LiMn2Pd3 (space group Pmma) by r²SCAN → mass density 8.41 g/cm3, energy relative to the most stable decomposition products 1 meV/atom, cohesive energy 3.89 eV atom⁻¹, D(E_F) 0.25 per eV per atom
NiFeHTeO6 (space group P21) by r2SCAN+U → mass density 5.63 g/cm3, energy relative to the most stable decomposition products 38 meV/atom
calcium oxide (Ca3O2) (space group P4/nmm) by r²SCAN → mass density 2.73 g/cm3, energy relative to the most stable decomposition products 45 meV/atom, cohesive energy 4.92 eV atom⁻¹, D(E_F) 0.04 per eV per atom
CaCuZnMnSe4 (space group R3m) by r²SCAN → mass density 4.97 g/cm3, energy relative to the most stable decomposition products 52 meV/atom, cohesive energy 3.63 eV atom⁻¹, D(E_F) 0.39 per eV per atom
cesium lanthanum tin sulfide (CsLaSn4S10) (space group P-1) by r2SCAN+rVV10 → mass density 4.08 g/cm3, energy relative to the most stable decomposition products 43 meV/atom, cohesive energy 4.03 eV atom⁻¹
indium chromium oxide (In2CrO3) (space group P1) by r2SCAN+U → mass density 6.61 g/cm3, energy relative to the most stable decomposition products 74 meV/atom, D(E_F) 0.06 per eV per atom
Sr2CrOsO6 (space group C2/m) by r2SCAN+U → mass density 6.94 g/cm3, energy relative to the most stable decomposition products 21 meV/atom
Au4Bi2S (space group Cmmm) by r2SCAN+rVV10 → mass density 13.49 g/cm3, energy relative to the most stable decomposition products 32 meV/atom, cohesive energy 3.42 eV atom⁻¹, D(E_F) 0.30 per eV per atom
aluminum tin oxide (Al2SnO5) (space group C2/c) by r2SCAN+rVV10 → mass density 5.28 g/cm3, energy relative to the most stable decomposition products 63 meV/atom, cohesive energy 5.93 eV atom⁻¹
Ca3SiSe5 (space group P-1) by r²SCAN → mass density 3.53 g/cm3, energy relative to the most stable decomposition products 100 meV/atom, cohesive energy 4.24 eV atom⁻¹
Sr2Mn2Co4Ni4Be3Si3As4 (space group I4/mmm) by r²SCAN → mass density 6.25 g/cm3, energy relative to the most stable decomposition products 30 meV/atom, cohesive energy 4.46 eV atom⁻¹, D(E_F) 0.35 per eV per atom
zinc tungsten nitride (ZnWN2) (space group P63/mmc) by r²SCAN → mass density 11.71 g/cm3, energy relative to the most stable decomposition products 35 meV/atom, cohesive energy 5.17 eV atom⁻¹
copper cobalt chromium telluride (CuCoCr2Te6) (space group Imma) by r2SCAN+rVV10 → mass density 6.73 g/cm3, energy relative to the most stable decomposition products 52 meV/atom, cohesive energy 3.44 eV atom⁻¹, D(E_F) 0.40 per eV per atom
bismuth cobalt tin oxide (Bi2CoSnO6) (space group C2/c) by r2SCAN+U+rVV10 → mass density 8.65 g/cm3
Ca7B2 (space group P63/m) by r²SCAN → mass density 1.58 g/cm3, energy relative to the most stable decomposition products 98 meV/atom, cohesive energy 3.03 eV atom⁻¹, D(E_F) 0.73 per eV per atom
intermetallic VNi3 (space group Pmmn) by r²SCAN → mass density 8.68 g/cm3, cohesive energy 4.88 eV atom⁻¹, D(E_F) 0.792 per eV per atom
magnesium tantalum nitride (Mg3Ta2N4) (space group P-3m1) by r²SCAN → mass density 7.85 g/cm3, energy relative to the most stable decomposition products 68 meV/atom, cohesive energy 5.61 eV atom⁻¹, D(E_F) 0.24 per eV per atom
Nb3Mo2C (space group P21/m) by r²SCAN → mass density 8.76 g/cm3, energy relative to the most stable decomposition products 52 meV/atom, cohesive energy 6.66 eV atom⁻¹, D(E_F) 0.42 per eV per atom
InOsO4 (space group P21/c) by r²SCAN → mass density 8.77 g/cm3, energy relative to the most stable decomposition products -12 meV/atom, cohesive energy 5.06 eV atom⁻¹
ZrCo2Ag (space group P-1) by r²SCAN → mass density 8.84 g/cm3, energy relative to the most stable decomposition products 65 meV/atom, cohesive energy 4.62 eV atom⁻¹, D(E_F) 0.55 per eV per atom
scandium tungsten nitride (ScW2N5) (space group C2/c) by r²SCAN → mass density 8.41 g/cm3, energy relative to the most stable decomposition products 128 meV/atom, cohesive energy 6.26 eV atom⁻¹
silver platinum gold oxide (AgPtAuO2) (space group P2/m) by r²SCAN → mass density 12.89 g/cm3, energy relative to the most stable decomposition products 38 meV/atom, cohesive energy 3.90 eV atom⁻¹, D(E_F) 0.24 per eV per atom
rhodium titanium nitride (RhTi4N3) (space group P63/mmc) by r²SCAN → mass density 6.42 g/cm3, cohesive energy 6.42 eV atom⁻¹, D(E_F) 0.441 per eV per atom
LiMoO3 (space group R3c) by r²SCAN → mass density 4.90 g/cm3, energy relative to the most stable decomposition products 68 meV/atom, cohesive energy 5.34 eV atom⁻¹, D(E_F) 0.29 per eV per atom
iron titanium oxide (Fe3TiO6) (space group Cm) by r2SCAN+U → mass density 4.75 g/cm3, energy relative to the most stable decomposition products 98 meV/atom
NaRh2NbO6 (space group P212121) by r²SCAN → mass density 6.14 g/cm3, energy relative to the most stable decomposition products 57 meV/atom, cohesive energy 5.30 eV atom⁻¹
intermetallic Fe3CoIr2 (space group Cmmm) by r²SCAN → mass density 13.07 g/cm3, energy relative to the most stable decomposition products 145 meV/atom, cohesive energy 5.56 eV atom⁻¹, D(E_F) 0.69 per eV per atom
ZnInHfN3 (space group R3m) by r²SCAN → mass density 8.41 g/cm3, energy relative to the most stable decomposition products 59 meV/atom, cohesive energy 4.86 eV atom⁻¹
nickel tungsten oxide (NiW2O6) (space group Pnnm) by r2SCAN+U → mass density 8.69 g/cm3, energy relative to the most stable decomposition products 11 meV/atom
thallium indium oxide (TlInO3) (space group R-3) by r²SCAN → mass density 9.00 g/cm3, energy relative to the most stable decomposition products 25 meV/atom, cohesive energy 3.89 eV atom⁻¹
BaCd2(AsO4)2 (space group R-3) by r²SCAN → mass density 5.82 g/cm3, energy relative to the most stable decomposition products 6 meV/atom, cohesive energy 4.30 eV atom⁻¹
Ag2GaAlO4 (space group P2/c) by r²SCAN → mass density 6.80 g/cm3, energy relative to the most stable decomposition products 4 meV/atom, cohesive energy 4.74 eV atom⁻¹